First-principles data

Compound, Symmetry, System, Theory, Remark, Result, measured
Hf3Zr5N8, #166, "substitutional tantalum impurity at the zirconium site (site 3 of 3), 1 in 10", HSE06 hybrid DFT, -, substitutional energy 1.90 eV, -
D024 TiPd3, P63/mmc, -, LAK, "doubtful: the average over energy may be far from the value at the Fermi level itself, and can even change the other way", "near-Fermi-level density of states (DOS, window half-width ≈ 0.4 eV) 0.483 states/eV per atom", -
(110) disilicon carbide surface, #141, 4.6 Å film, HSE03, doubtful: it includes the strain energy of another functional's geometry, surface formation energy 2.35 J/m2, -
(100) PdZrSb2 surface, #129, 6.3 Å film, r2SCAN meta-GGA, -, surface formation energy 0.99 J/m2, -
MgNi4As2, P42/mnm, "neutral Mg-on-Ni antisite, 28-atom cell", v2-sregTM, -, "near-Fermi-level density of states (DOS, window half-width ≈ 0.4 eV) 0.603 states/eV per atom", -
monoclinic potassium lutetium double tungstate, -, "neutral interstitial potassium, 24-atom cell, from the pure elements", SOGGA, doubtful: it includes the strain energy of another functional's geometry, E_form 2.05 eV, -
(100) SrMgGe surface, #62, 3.9 Å film, SCAN, doubtful, workfunction 3.04 eV, -
Cu2Au2InSb, Imm2, -, DFT-LDA, doubtful: it includes the strain energy of another functional's geometry, enthalpy of formation 0.05 eV/atom, -
In6GaNAs6, Cm, "neutral As vacancy (site 3 of 6), 42-atom cell, from the pure elements", mBEEF, doubtful: it includes the strain energy of another functional's geometry, E_form 2.37 eV, -
(010) Ag3Al5 surface, #8, 5.8 Å film, r2SCAN meta-GGA, -, surface formation energy 0.96 J/m2, -
In3GaAs2SbP, #5, -, MACE-MPA-0 (machine-learned potential), -, "shear modulus (VRH average) 23.10 GPa; E_Hill 60.43 GPa; ω_max(Γ) of the simulation cell 310.6 cm^-1; E_mix (ref. In3GaAs2Sb2 and In3GaAs2P2, both Pmm2) 2.963 meV/atom; ν_H 0.308; Vickers hardness (empirical model) 3.488 GPa", -
Sr2As, I4/mmm, -, r2SCAN meta-GGA, -, unit cell dimension a 4.820 Å; c 16.90 Å, -
Nb4WMo3, #123, "substitutional manganese impurity at the molybdenum site (site 1 of 2), 1 in 12", r²SCAN+rVV10, -, substitutional energy 0.54 eV, -
magnetite (triiron tetraoxide), -, -, vdW-DF-cx, -, "near-Fermi-level density of states (DOS, window half-width ≈ 0.4 eV) 1.153 states/eV per atom; DOS spin polarization near E_F -23.93 %; largest local spin magnetic moment μ_spin 3.715 μ_B", "ordered moment 3.82 μB (single crystal, for Fe, 298 K, A (tetrahedral) site, 1.2% Ti, room temperature uncertain)"
(11-20) KAgF6 surface, #166, 3.8 Å film, DFT-LDA, -, electron affinity (EA) 8.44 eV, -
Sc2Pt9Zn, #123, "neutral platinum vacancy (site 4 of 4), 24-atom cell, from the pure elements", r²SCAN+SOC, doubtful: it includes the strain energy of another functional's geometry, E_form 1.46 eV, -
TiRu4Al3, #139, "substitutional platinum impurity at the ruthenium site, 1 in 16", optB88-vdW, -, "near-Fermi-level density of states (DOS, window half-width ≈ 0.4 eV) 0.616 states/eV per atom", -
MgHg2S3, #36, -, N12, -, hole effective mass (harmonic mean over directions) 0.394 m_0, -
HgZnC4N4Se4, #1, -, HSE06+SOC, -, calculated largest E_g near the Fermi energy 3.550 eV; calculated HOMO-LUMO gap 3.550 eV, -
Cs2SrCdAs2, P-4m2, "Ra substituting for Cs, 1 in 8", HSE06 hybrid DFT, -, substitutional energy 0.06 eV, -
Zr2AlN, #166, -, r2SCAN meta-GGA, -, "near-Fermi-level density of states (DOS, window half-width ≈ 0.2 eV) 0.361 states/eV per atom; Fermi-surface average of v_F 4.947 10⁵ m/s", -
VCo2Ge, I4/mmm, -, HSE06 hybrid DFT, -, calculated electronic band gap 0.00 eV, -
Na4TlI5, #71, -, DFT (PBEsol), -, V/N 34.7 A^3/atom, -
cobalt cyanamide, #194, "neutral antisite nitrogen on the carbon sublattice, 32-atom cell, from the pure elements", SevenNet-l3i5 (machine-learned potential), doubtful, E_form 1.26 eV, -